First-principles data

Ti₈Si (titanium silicide) (space group I4/mmm, tetragonal), (100) surface plane, 17.2 Å film / r2SCAN / E_surf 2.09 J/m²
ZrNbO₄ (zirconium niobium oxide) (space group C2/m, monoclinic), (001) surface plane, 19.2 Å film / r2SCAN-L (remark: doubtful: it includes the strain energy of another functional's geometry) / E_surf 0.72 J/m²
CaGa₂SiN₄ (100) (space group I4̄2m, tetragonal), 12.3 Å film / PBEsol / E_surf 2.27 J/m²
V-W-Mo compound V₃W₃Mo₂ (space group Immm, orthorhombic), (100) surface plane, 6.1 Å film / HSE06 (remark: doubtful: it includes the strain energy of another functional's geometry) / E_surf 3.69 J/m²
ordered Ba₀.₅Sr₀.₂₅Ca₀.₂₅ (110) (space group P4mm, tetragonal), 13.5 Å film / PBEsol / E_surf 0.40 J/m²
Mn2Fe2Co (space group Fmmm), (010) surface, 5.9 Å film / PBEsol (remark: doubtful) / E_surf 2.79 J/m²
CrPdP (chromium palladium phosphide) (space group P6̄2m, hexagonal), (101̄0) surface plane, 5.5 Å film / rev-vdW-DF2+SOC (remark: doubtful: it includes the strain energy of another functional's geometry) / E_surf 1.59 J/m²
Ge2C (space group I41/amd), (110) surface, 7.4 Å film / PBEsol / E_surf 1.43 J/m²